First-principles data

Calculations on the (001) facet of AuCu2Sn [Cmcm] (8.8 Å thick) with PBE+D3(BJ) yield a density of states within about 0.2 eV of the Fermi energy of 0.288 states/eV per atom. With GGA-PBEsol, we obtain for the (100) facet of marcasite-type CuSe2 (5.0 Å thick) a density of states within about 0.2 eV of the Fermi energy of 0.583 states/eV per atom. Calculations on the (100) facet of Hf5C2N3 [R-3m] (5.6 Å thick) with GGA-PBE yield a density of states within about 0.2 eV of the Fermi energy of 0.533 states/eV per atom. With GGA-PBEsol, we obtain for PtPdSi [F-43m] a density of states within about 0.2 eV of the Fermi energy of 0.479 states/eV per atom and an average Fermi velocity of 6.195 10⁵ m/s.